First-principles data

When a sheet of BiSeBr (bismuth selenobromide) in P6$_{3}$mc, No. 186 (3-layer slab) is calculated with HSE12 (remark: doubtful), the ionisation energy is 7.19 eV.

We ran MS-PBEl on the (11$\bar{2}$0) surface plane of I1 K1 O6 Pt1 in P312, No. 149 (5.2 Å thick) and found that its ionisation energy is 5.96 eV.

We ran DFT (r2SCAN) on a sheet of In2 S2 Se1 and found that its ionisation energy is 6.89 eV.

When the (100) surface plane of Al2 As5 Ga1 In2 in C2, No. 5 (18.5 Å thick) is calculated with DFT (LDA), the ionisation energy is 4.83 eV.

We ran hybrid DFT (HSE06) on the (11$\bar{2}$0) surface plane of Ge4 S4 Sn1 Te1 in R3m, No. 160 (3.9 Å thick) and found that its ionisation energy is 5.33 eV.

We ran N12-SX on the (11$\bar{2}$0) surface plane of C1 F1 Fr1 O3 Pb1 in P$\bar{6}$m2, No. 187 (10.8 Å thick) and found that its ionisation energy is 6.18 eV.

We ran r2SCAN+rVV10 on the (11$\bar{2}$0) surface plane of Mg1 Te4 Zn3 in P3m1, No. 156 (10.8 Å thick) and found that its ionisation energy is 5.67 eV.

We ran DFT (r2SCAN) on the (11$\bar{2}$0) surface plane of N2 W1 Zn1 in P6$_{3}$/mmc, No. 194 (4.3 Å thick) and found that its ionisation energy is 4.30 eV.

We ran WC on the (11$\bar{2}$0) surface plane of Al2 O6 Pb1 Zr1 in P$\bar{3}$m1, No. 164 (6.9 Å thick) and found that its ionisation energy is 4.60 eV.

When the (11$\bar{2}$0) surface plane of Al5 As1 P2 Sb2 in R3m, No. 160 (8.2 Å thick) is calculated with DFT (LDA), the ionisation energy is 5.27 eV.

We ran DFT (LDA) on the (11$\bar{2}$0) surface plane of Cs1 Lu1 Te2 in R$\bar{3}$m, No. 166 (8.8 Å thick) and found that its ionisation energy is 4.41 eV.

When a S atom occupying an I lattice site (S$_\text{I}$) (next to 2 Ca and 1 Sr) in a sheet of Ca1 I6 Sr2 (substituted fraction x = 1/18) is calculated with HSEsol, the ionisation energy is 7.24 eV.

We ran DFT (r2SCAN) on the (100) surface plane of Cd5 S3 Te2 in Imm2, No. 44 (6.5 Å thick) and found that its ionisation energy is 5.87 eV.

We ran DFT (r2SCAN) on the (001) surface of alpha-CsReO4 in I41/amd (14.7 Å film) and found that its ionisation energy is 7.69 eV.

When the (010) surface plane of Ag1 Hg1 Rb1 Se2 in C2/m, No. 12 (4.4 Å thick) is calculated with DFT (r2SCAN), the ionisation energy is 5.14 eV.

When the (100) surface plane of Cd5 Se3 Te2 in I$\bar{4}$m2, No. 119 (8.8 Å thick) is calculated with DFT (PBEsol), the ionisation energy is 5.42 eV.

When the (100) surface plane of Ba1 Mg1 S2 in Pnma, No. 62 (3.6 Å thick) is calculated with HISS+SOC, the ionisation energy is 5.67 eV.

When the (110) surface plane of chalcopyrite lithium aluminum telluride (11.2 Å thick) is calculated with HISS, the ionisation energy is 6.53 eV.

We ran r2SCAN+D3(BJ) on the (11$\bar{2}$0) surface plane of Ga1 In1 P1 Sb1 in P3m1, No. 156 (8.4 Å thick) and found that its ionisation energy is 5.04 eV.

We ran DFT (LDA) on the (100) surface plane of Bi1 Ir1 Se1 in P2$_{1}$/c, No. 14 (12.7 Å thick) and found that its ionisation energy is 4.53 eV.

We ran DFT (r2SCAN) on a sheet of Ga1 Hg1 I1 Te1 (remark: doubtful) and found that its ionisation energy is 5.72 eV.

We ran DFT (LDA) on a sheet of Sb4STe5 in Cm (1 layer) (remark: doubtful) and found that its ionisation energy is 5.09 eV.

When the (0001) surface plane of Ba3 Cr1 N3 in P6$_{3}$/m, No. 176 (10.8 Å thick) is calculated with DFT (PBEsol), the ionisation energy is 2.17 eV.

When the (11$\bar{2}$0) surface plane of Ac1 Cs1 S2 in R$\bar{3}$m, No. 166 (6.6 Å thick) is calculated with HSEsol, the ionisation energy is 4.27 eV.